With r2SCAN+rVV10, we obtain for C19H12F6O [Pc] an electrons per atom (filled shells, F 2p) of 5.1 and a band centre from the valence band top (filled shells, F 2p) of -6.32 eV.

With r2SCAN, we obtain for SrRu2Al9 [P6/mmm] a colour CIELAB (L*) of 77, a colour CIELAB (a*) of -2, a colour CIELAB (b*) of -5 and a colour CIELAB (C*) of 5.

With r2SCAN+U+rVV10, we obtain for Fe5(TeO3)6Cl2 [P1] a bulk over shear modulus of 1.64, a longitudinal sound speed of 4.70 km/s, a transverse sound speed of 2.73 km/s, a mean sound speed of 3.03 km/s, a Debye temperature of 374 K and a minimum lattice thermal conductivity of 0.97 W/(m K).

Calculations on Rb2NaCrBr6 [Fm-3m] with r2SCAN+U+rVV10 yield a field gradient Vzz (Br) of 26.2 ×10²¹ V/m², a field gradient's asymmetry (Br) of 0.00, a quadrupole coupling size (Br) of 195 MHz and a highest NQR line (Br) of 97.7 MHz.